Computed values

Formula & Case & Theory & Remark & ⁶⁹Ga isotropic HFC constant [MHz] & Smallest-magnitude ⁶⁹Ga A-tensor principal value [MHz] & Intermediate-magnitude principal component of the gallium-69 hyperfine interaction [MHz] & Largest-magnitude principal value of the ⁶⁹Ga hyperfine tensor [MHz] \\
\hline
amorphous Ga-Zn oxide (Ga:Zn = 5:1) & Ga atom (neighbours O at 1.89, 1.91 and 1.91 Å; nearest metal Zn at 2.97 Å; 2.06 Å from the defect) with the most spin in its sphere at an O vacancy holding one H (charge 0; as H on metal; the missing O was bonded to 3 Ga; nearest metals Ga at 2.0 Å, Ga at 2.0 Å, Ga at 2.1 Å, Ga at 3.2 Å and Ga at 3.4 Å) & r2SCAN meta-GGA & not checked against measurements; a learned potential made the glass; it may ionize in a larger cell; this method's Ga and In couplings were 30 to 70% too small in two measured radicals; the isotropic part lacks core polarization; this form is never the stable one in HSE06 & 4152 & 4091 & 4092 & 4274 \\
Ga2O3 in the amorphous state & Ga atom (neighbours O at 1.86, 1.88, 1.91, 2.02 and 2.06 Å; nearest metal Ga at 2.90 Å; 4.49 Å from the defect) at an O vacancy with one H 2.9 Å away (charge 0; as H on metal; the missing O was bonded to 3 Ga; the metals nearest to the vacant site are Ga at 1.4 Å, Ga at 1.8 Å, Ga at 2.6 Å, Ga at 3.4 Å and Ga at 3.5 Å) & HSE06 on r2SCAN geometries & not checked against measurements; a learned potential made the glass; this method's Ga and In couplings were 30 to 70% too small in two measured radicals; the isotropic part lacks core polarization; this form is never the stable one in HSE06 & 31.7 & 28.1 & 28.8 & 38.1 \\